First-principles data

We ran DFT-HSE06 on interstitial O atom in the vicinity of the a-Al₂O₃/a-InGa₃Zn₂O₈ interface (2.9 Å into the amorphous Al2O3 from interface 2, bonded to 4 Al at charge +2, bonded to 3 Al at charge -2) (remark: one site in one model; a metastable level; the defect moves or rebonds away from this site; this method missed its lab check) and found that its Et − Ev (+2/+1), a-InGa₃Zn₂O₈ is 1.20 eV, its separation between the amorphous InGa₃Zn₂O₈ conduction-band edge and the +2/+1 trap level, EC − Et is 1.66 eV, its Et − Ev (+2/+1), a-Al₂O₃ is 0.87 eV and its separation between the amorphous Al₂O₃ conduction-band edge and the +2/+1 trap level, EC − Et is 4.57 eV.
We ran TASK on O-deficient site (V_O) with 2 H added, close to the a-HfO₂/a-InGa₃Zn₂O₈ interface (1.0 Å into the amorphous HfO2 from interface 1) (remark: one site in one model; one charge is only metastable; the passivant doesn't stay bonded at the defect; the same calculation in HSE06 missed its lab check) and found that its Et − Ev (+3/+2), a-InGa₃Zn₂O₈ is -0.38 eV.